DFT results

Q: What does PBEsol ΔSCF on r2SCAN+rVV10 geometries give for a surface Ru atom (bonded to 6 Al and 4 Ru, and to C and Co of the adsorbate; 0.2 Å above the adsorbate-free surface's top heavy atom; one of 2 alike) beside reacted dicobalt hexacarbonyl tert-butylacetylene (split into C10H9Co2O4 (on Al and Ru), 2 × CO (on Ru) and H (on Ru)) on bare RuAl(110) (coverage 1.00 per nm²) (remark: its lab check passed, but had no case like this; its calibration, in a metal, may not carry over; other products may be lower)?
A: The Ru 3d5/2 core-electron binding energy (CEBE) from EF on a scale anchored to one measured line is 279.36 eV.

Q: What does r2SCAN ΔSCF on r2SCAN+rVV10 geometries give for a surface Ru atom (bonded to 2 H and 9 Ru; level with the adsorbate-free surface's top heavy atom; one of 3 alike) beside reacted 1,3-dimethylimidazol-2-ylidene (turned into C5H9N2 (with H from the slab, with no bond to the surface)) on Ru(0001), with a full layer of H in fcc hollows (coverage 0.99 per nm²) (remark: its lab check passed, but had no case like this; other products may be lower)?
A: The Ru 3d5/2 core-electron binding energy (CEBE) from EF on a scale anchored to one measured line is 279.72 eV, the Ru 3d5/2 binding energy shift relative to the substrate peak is -0.27 eV, the Ru 3d5/2 core-level shift excluding final-state screening, relative to the same line of the substrate is -0.21 eV and the final-state component of the Ru 3d5/2 CLS (referenced to the substrate line) is -0.06 eV.